DFT results

Task: estimate the r2SCAN result for the Cr_Si^{0} defect in MnCr5Si2 (space group P-4m2, No. 115) (32-atom cell).
Answer: mean outward shift of the defect site's first shell of neighbours 0.002 Å and largest shift of a host atom 0.018 Å

Task: estimate the r2SCAN+SOC result for the (100) surface of ordered LaP0.8Sb0.2 (space group C2/m, No. 12) (12.4 Å film).
Answer: ionization energy 2.77 eV

Q: What does PBEsol give for the (010) surface of In5PAs4 (space group Imm2) (10.7 Å film)?
A: The ionization energy is 4.92 eV.

Q: What does HSE12 give for a neutral Sn vacancy (next to 3 S and 3 Se) in a sheet of Sn2PtS4Se2 (27-atom cell) (remark: doubtful)?
A: The electron affinity is 5.11 eV.

Task: estimate the r2SCAN+rVV10 result for Zn substituting for Si in SiN2 (space group Pa-3) (1 in 16).
Answer: theoretical widest gap near the Fermi level 4.596 eV and theoretical gap between filled and empty levels 0.117 eV

Q: What does r2SCAN give for Co2PdCuO (space group P4/mmm) (remark: doubtful: the cell isn't fully relaxed)?
A: The net moment is 0.66 μB/atom.

Task: estimate the r2SCAN+D3(BJ) result for the V_Se^{0} defect (next to 1 Mo and 2 Nb) in a sheet of Mo2NbSe6 (27-atom cell).
Answer: theoretical widest gap near the Fermi level 0.729 eV and theoretical gap between filled and empty levels 0.018 eV

Q: What does HSE06 give for the (001) surface of InCo8 (space group I4/mmm, No. 139) (5.3 Å film) (remark: doubtful: the cells may be in different spin or electronic states, so their differences needn't come from the stated change)?
A: The net moment is 1.67 μB/atom.

Task: estimate the LDA result for the (110) surface of TaRuAu (space group I4mm) (11.7 Å film).
Answer: work function 5.10 eV

Task: estimate the HSE06 result for Pd4Pt2La2B (space group I4/mmm, No. 139).
Answer: density of states within about 0.4 eV of the Fermi level 0.279 states/eV per atom

Task: estimate the optB86b-vdW result for Co7Rh6Ir (space group P3m1, No. 156).
Answer: energy of formation 0.07 eV/atom

Task: estimate the r2SCAN+D3(BJ)-ATM result for a neutral Ta vacancy (site 4 of 5) in Ta7Mo (space group Pmmm) (32-atom cell).
Answer: density of states within about 0.4 eV of the Fermi level 1.104 states/eV per atom